First-principles data

amorphous SiO₂ with 4.1 OH/nm², methoxo(methyl)bis(methylcyclopentadienyl)hafnium adsorbed on a full inhibitor layer of butylphosphonic acid (bound by BuPO3H2 + OH* → PC4H10O3* + H2O; 3.4 per nm²), less one molecule per cell,, 1.45 nm² of surface per supercell
functional: transition-state theory on HSE06-D3(BJ)//r2SCAN+rVV10
remark: not checked against measurements; a better pose may have been missed; one patch of a glass that a learned potential made; the slab has a lower form; with estimated vibrations
Arrhenius activation energy of molecular desorption at 250 °C: 0.88 eV
log10 of the molecular desorption rate constant in s⁻¹ at 150 °C: 8.2
log10 of the molecular desorption rate constant in s⁻¹ at 250 °C: 10.3
log10 of the molecular desorption rate constant in s⁻¹ at 350 °C: 11.6